{"formula": "W substituting for Si at the coincidence interface of tetragonal WSi2(110) with Ti-terminated TiN(111)", "case": "most stable site, one antisite atom per 0.71 nm², matched at 4:9 surface cells, rotated by 0.2°, TiN strained by 1.2% and 0.4%", "xc": "DFT-r2SCAN", "remark": "an idealized interface, with no sites tried inside the TiN", "closest W-Si contact of the antisite atom [Å]": 2.61, "shortest W-W bond length at the antisite atom [Å]": 2.62, "closest W-Ti contact of the antisite atom [Å]": 2.66, "closest W-N contact of the antisite atom [Å]": 3.38, "AIM charge of the W antisite [e]": -0.20, "Hirshfeld magnetic moment of the W antisite [μ_B]": 0.00}